InGaAlAs3 in Pm / PBE+D3 (remark: doubtful: it includes the strain energy of another functional's geometry) / mixing energy relative to In2AlAs3 and Ga2AlAs3 in the Pm structure 7.981 meV/atom